DFT results

When a two-dimensional (2D) nanosheet of boron nitride (space group P-6m2) (1 monolayer) is calculated with non-SCC DFTB+LJ (tight binding), the CBM effective mass is 0.53 mₑ. We ran PBE on AlGaInO6Sc (space group R3) and found that its V/N is 10.8 A^3/atom.